Simulation summary

Crystal; System; Theory; Remark; O 1s binding energy shift in the initial-state approximation, relative to the O mean in the pristine film [eV]; Initial-state O 1s core-level binding energy shift relative to the same atom in the defect-free structure [eV]
amorphous InGaZnO4 of low density (4.75 g/cm³); "O atom (bonded to 3 In and 1 Zn; 3.59 Å from the defect) at interstitial H (charge -1; as a hydroxyl; nearest metals Ga at 2.5 Å, Zn at 2.5 Å, Ga at 2.9 Å, Zn at 2.9 Å and Zn at 3.2 Å)"; r2SCAN; "not checked against measurements; a learned potential made the glass; metals trap two of the electrons, and in HSE06 such forms are almost never as stable as charge +1; includes a lasting rearrangement of the glass; without the cell's charged background, about 0.2 eV higher per unit of positive charge; with the core hole its sign may differ"; 0.08; 0.08